DFT results

DFT (r2SCAN) run on YCuGa2Al [I-4m2] finished: Al quadrupolar coupling constant C_Q (absolute value) = 3.84 MHz, highest Al NQR frequency = 1.15 MHz
DFT (r2SCAN) run on Li4InOsO6 [C2] finished: hole effective mass along b = 3.5 m_0, m_h* (19° from a) = 7.8 m_0, hole mass 19° off the ab-plane normal = 17 m_0
r²SCAN+rVV10 run on RbK2P [Fm-3m] finished: ΔH_f = -0.34 eV per atom
DFT (r2SCAN) run on ZrVMn4 [R3m] finished: total magnetic moment per atom = 0.66 Bohr magnetons per atom
DFT (r2SCAN) run on AgZn2In [Cm] finished: perceptual lightness L* = 91, CIELAB a* = 0.00, CIELAB b* (+ yellow, − blue) = -1, CIELAB chroma C* = 1
hybrid DFT (HSE06) run on Sr3PBr3 [I4132] finished: computed smallest direct band-gap energy E_g,dir = 2.74 eV, computed energy gap including spin-orbit interaction = 2.71 eV
r²SCAN+rVV10 run on Tl3CeY2Te6 [C2/m] finished: n(Tl 6s) per atom summed over filled states = 1.9, occupied Tl 6s band center relative to the valence band maximum = -5.24 eV, n(Tl 6p) per atom summed over filled states = 1.0, n(Ce 5d) per atom summed over filled states = 1.8, n(Ce 4f) per atom summed over filled states = 1.2, occupied Ce 4f band center relative to the valence band maximum = -0.31 eV
DFT (r2SCAN) run on Y3Pd2CuAl3 [P-62m] finished: compression modulus = 98 GPa